Task: estimate the r2SCAN result for the (001) surface of InI2 in Pnna (5.5 Å film).
Answer: electron affinity 3.72 eV

Task: estimate the PBEsol result for a Pt_Ti⁰ center in ZrTi₂Pt₉ in P4/mmm (24-atom cell, chemical potentials of the pure elements).
Answer: defect formation energy 3.32 eV

Task: estimate the HSE12s result for the (010) face of In₃GaNAs₃ in Cm (t_film = 4.0 Å).
Answer: electron affinity 3.47 eV

Q: What does PBEsol give for the (100) face of RuPt₄Pd₃ in I4/mmm (t_film = 3.9 Å)?
A: The work function Φ is 5.53 eV.